compound & space group & functional & theoretical band gap Eg [eV] \\
\hline
Mn2C & I4/mcm & PBEsol+DMFT & 0.00 \\
Mg3Zn3S4Se2 & P3m1 & PBEsol & 1.70 \\
AgTlInAlF6 & F-43m & HISS & 4.42 \\
In2C3N6 & R32 & SCAN+rVV10 & 2.38 \\